Computed values

compound & space group & case & method & remark & result \\
\hline
orthorhombic TiW & Imma & using the WMo cell parameters & PBE & - & calculated E_gap 0.0 eV \\
orthorhombic PdNaKF4 & Fmm2 & - & PBE & - & mean atomic volume 17 A^3/atom \\
rhombohedral Lu3GaO6 & R3 & - & r2SCAN & - & CBM effective mass 0.38 m0 \\
monoclinic ordered In0.25Ga0.375Al0.375N & Pm & biaxially strained by -1% in the (100) plane & PBE0@PBE & - & calculated smallest direct gap 3.341 eV \\
orthorhombic ordered Hf0.5Zr0.25Ti0.25O2 & C222 & - & PBE & doubtful & hole eff. mass (directional harmonic avg.) 1.968 m0 \\
trigonal K4SbTaO6 & P3 & - & LDA & - & CBM effective mass 1.39 m0 \\
InGa3As4 & P-43m & - & PET-MAD-S 1.6 (machine-learned potential) & - & lowest ω_opt(Γ) (< 0 if imaginary) 66.47 1/cm \\
orthorhombic cobalt monoboride & Pnma & +2% strain along [100], no Poisson relaxation & PBEsol & doubtful & near-Fermi-level density of states (DOS, window half-width ≈ 0.2 eV) 0.222 states/eV per atom; E_strain 4.148 meV/atom \\
trigonal ordered MgS0.25Se0.25Te0.5 & P3m1 & - & mBJ & - & hole eff. mass (directional harmonic avg.) 0.658 m0 \\
tetragonal Co6FeMn & P4/mmm & - & PET-OMat-S (machine-learned potential) & - & lowest ω_opt(Γ) (< 0 if imaginary) 149.6 1/cm \\
tetragonal BiScNa2Sb & P4/nmm & biaxially strained by +2.4% in the (001) plane & PBEsol & - & length of lattice vector a 4.333 Å; c 16.69 Å; ρ 4.469 g/cc; average nearest-neighbor distance 3.095 Å; min. Bi–1NN distance 3.074 Å; maximum first-shell Bi–neighbour separation r_max 3.482 Å \\
Y4SiO8 & C2/m & at 1.5 GPa & vdW-DF-C09 & - & calculated smallest direct gap 3.522 eV \\